- CuCl₂ surface with (001) orientation, reaction Cu* + 2 Cl* + NH3(g) → Cu vacancy + CuCl2(NH3)(g) at a top Cu atom (originally bonded to 4 Cl), 1.67 nm² cell: HSE06-D3(BJ)//r2SCAN+rVV10 (remark: not checked against measurements; a lower magnetic state may exist; its electronic state is in doubt) overall reaction energy, normalised to the number of atoms removed 2.32 eV